Computed values

With PET-MAD, on structures that it relaxed and DFT didn't, we obtain for a (0001)-oriented Sc5Hf6N12 surface in P-3m1 (remark: on (0001), O next to Hf, H to N) a co-adsorption energy of neighbouring H2O fragments from a machine-learning interatomic potential at its own optimised geometries of -1.76 eV.